Simulation summary

DFT-HSE06 gives the boron–aluminum complex (B(Si)–Al(Si)) in Si (remark: shallow levels aren't counted) a min. stable charge state of -2 e.